Simulation summary

We ran B2GP-PLYP-D3(BJ)//ωB97X-D3(BJ) on gaseous CoCl2(NH2) (name: amidodichlorocobalt) (remark: not checked against measurements; an electronic state is unsure) and found that its vertical ionization energy is 9.76 eV, its adiabatic ionization energy is 9.46 eV, its vertical electron affinity is 3.52 eV and its adiabatic electron affinity is 3.82 eV.